Calculated properties

- V5MnRu4 in P4/mmm: PBEsol elastic stiffness constant C33 378.3 GPa, elastic stiffness constant C44 103.1 GPa, νH 0.342, longitudinal sound velocity vl (polycrystalline) 6.588 km/s, shear sound speed (polycrystalline) 3.225 km/s, Debye temperature from elastic wave velocities 461.3 K
- Ca2NiAgC in P4/mmm: HSE06 elastic stiffness constant C33 269.4 GPa, elastic stiffness constant C44 21.79 GPa, νH 0.263
- AlSiS3 in P-31m: r2SCAN+D3(BJ) elastic stiffness constant C33 35.45 GPa, elastic stiffness constant C44 5.06 GPa, νH 0.261
- TaAsO5 in P4/n: PBEsol elastic stiffness constant C33 187.3 GPa, elastic stiffness constant C44 52.84 GPa, νH 0.154, longitudinal sound velocity vl (polycrystalline) 4.904 km/s, shear sound speed (polycrystalline) 3.136 km/s, Debye temperature from elastic wave velocities 442.7 K
- La3CSb in P63/mmc: PBEsol elastic stiffness constant C33 105.2 GPa, elastic stiffness constant C44 22.41 GPa, νH 0.293, longitudinal sound velocity vl (polycrystalline) 3.492 km/s, shear sound speed (polycrystalline) 1.891 km/s, Debye temperature from elastic wave velocities 212.4 K
- Ta3Ni2 in I4/mmm: PBEsol elastic stiffness constant C33 283.4 GPa, elastic stiffness constant C44 100.9 GPa, νH 0.373
- Ir5CuAl4 in P4/mmm: PBEsol elastic stiffness constant C33 388.0 GPa, elastic stiffness constant C44 142.2 GPa, νH 0.279, longitudinal sound velocity vl (polycrystalline) 5.446 km/s, shear sound speed (polycrystalline) 3.015 km/s, Debye temperature from elastic wave velocities 422.9 K
- Mg4IrPtSi2 in P-6m2: PBEsol elastic stiffness constant C33 163.8 GPa, elastic stiffness constant C44 66.66 GPa, νH 0.236, longitudinal sound velocity vl (polycrystalline) 5.568 km/s, shear sound speed (polycrystalline) 3.272 km/s, Debye temperature from elastic wave velocities 423.2 K
- potarite (PdHg) in P4/mmm: PBEsol elastic stiffness constant C33 175.5 GPa, elastic stiffness constant C44 56.37 GPa, νH 0.376, longitudinal sound velocity vl (polycrystalline) 3.638 km/s, shear sound speed (polycrystalline) 1.619 km/s, Debye temperature from elastic wave velocities 211.2 K
- Al4Se3SCl4 in P3m1: r2SCAN+D3(BJ) elastic stiffness constant C33 28.51 GPa, elastic stiffness constant C44 5.59 GPa, formation energy referenced to the P3m1 phases of AlSCl and AlSeCl 2.109 meV/atom, νH 0.260
- Sc3Ir2Cu in P4/mmm: PBEsol elastic stiffness constant C33 188.1 GPa, elastic stiffness constant C44 74.12 GPa, νH 0.299, longitudinal sound velocity vl (polycrystalline) 4.832 km/s, shear sound speed (polycrystalline) 2.587 km/s, Debye temperature from elastic wave velocities 338.9 K
- Ni3Sb in I4/mmm: PBEsol elastic stiffness constant C33 274.8 GPa, elastic stiffness constant C44 88.42 GPa, νH 0.315, longitudinal sound velocity vl (polycrystalline) 5.484 km/s, shear sound speed (polycrystalline) 2.848 km/s, Debye temperature from elastic wave velocities 409.4 K
- MgScCu2Ga2 in P-3m1: PBEsol elastic stiffness constant C33 126.7 GPa, elastic stiffness constant C44 36.79 GPa, νH 0.247, longitudinal sound velocity vl (polycrystalline) 5.094 km/s, shear sound speed (polycrystalline) 2.951 km/s, Debye temperature from elastic wave velocities 389.4 K
- Zr4GeC2As in P-6m2: PBEsol elastic stiffness constant C33 278.2 GPa, elastic stiffness constant C44 124.7 GPa, νH 0.248, longitudinal sound velocity vl (polycrystalline) 6.500 km/s, shear sound speed (polycrystalline) 3.761 km/s, Debye temperature from elastic wave velocities 492.4 K
- Mg6RhAg2 in P-3m1: PBEsol elastic stiffness constant C33 120.7 GPa, elastic stiffness constant C44 18.07 GPa, νH 0.342, longitudinal sound velocity vl (polycrystalline) 4.379 km/s, shear sound speed (polycrystalline) 2.148 km/s, Debye temperature from elastic wave velocities 273.4 K
- MoRu3Al2 in P4/mmm: PBEsol elastic stiffness constant C33 356.2 GPa, elastic stiffness constant C44 136.6 GPa, νH 0.300, longitudinal sound velocity vl (polycrystalline) 6.529 km/s, shear sound speed (polycrystalline) 3.492 km/s, Debye temperature from elastic wave velocities 486.5 K